Mg2InAsN4 (space group Pmn2_1, no. 31) by PET-OMat-S (machine-learned potential) => elastic Debye temperature θ_D 550.2 K
BaCaIrZn6 (space group P3m1) by PET-OMat-S (machine-learned potential) => elastic Debye temperature θ_D 203.1 K
Ca6PdAu5 (space group Cmmm, no. 65) by DFT-PBEsol => elastic Debye temperature θ_D 203.3 K
NbFeIrAl (space group F-43m, no. 216) by DFT-PBEsol => elastic Debye temperature θ_D 342.9 K
SrTeH2F4 (space group P-1, no. 2) by SevenNet-0 (machine-learned potential) (remark: doubtful) => elastic Debye temperature θ_D 255.5 K
NiWO4 (space group P21/c) by DFT-PBEsol => elastic Debye temperature θ_D 505.9 K
NbVRu2 (space group P4/mmm, no. 123) by DFT-PBEsol => elastic Debye temperature θ_D 403.7 K
Sr2Au2Sb (space group P4/mbm) by DFT-PBEsol => elastic Debye temperature θ_D 176.7 K
La2Cd3Ga2 (space group C2/m, no. 12) by DFT-r2SCAN => elastic Debye temperature θ_D 227.5 K
Co2AlSi (space group P4/mmm, no. 123) by DFT-r2SCAN => elastic Debye temperature θ_D 630.1 K
InGaP2 (space group Cmmm) by DFT-r2SCAN => elastic Debye temperature θ_D 317.6 K
IrCuS3 (space group C2/m, no. 12) by SevenNet-l3i5 (machine-learned potential) => elastic Debye temperature θ_D 247.2 K
ZrTiNi2Ge2 (space group P-4m2) by DFT-PBEsol => elastic Debye temperature θ_D 464.8 K
Pt3Sn4 (space group C2/m, no. 12) by DFT-PBEsol => elastic Debye temperature θ_D 216.8 K
Ga6N3PAs2 (space group P31m, no. 157) by PET-OMAD-S (machine-learned potential) => elastic Debye temperature θ_D 367.8 K
TaCu (space group P4/nmm) by DFT-PBEsol => elastic Debye temperature θ_D 243.2 K
Sn2Ge8S2TeSe7 (space group Pm) by PET-OMat-S (machine-learned potential) => elastic Debye temperature θ_D 220.3 K
BaZnSeS (space group P2/m, no. 10) by DFT-r2SCAN => elastic Debye temperature θ_D 195.0 K
B3AlNP3 (space group Amm2, no. 38) by GFN1-xTB (tight binding) => elastic Debye temperature θ_D 816.6 K
In3Ga2PSb4 (space group Imm2) by PET-OMAD-S (machine-learned potential) => elastic Debye temperature θ_D 215.5 K
NaZn2AlSeS3 (space group Cm) by PET-MAD-S 1.6 (machine-learned potential) => elastic Debye temperature θ_D 302.0 K
FrCs3H4O4 (space group P1, no. 1) by DFT-HSE06 => elastic Debye temperature θ_D 136.2 K
Ta2NbWRu2 (space group Cmmm, no. 65) by DFT-PBEsol => elastic Debye temperature θ_D 353.5 K
Pd2Au5Ag2 (space group C2/m) by DFT-PBEsol => elastic Debye temperature θ_D 209.0 K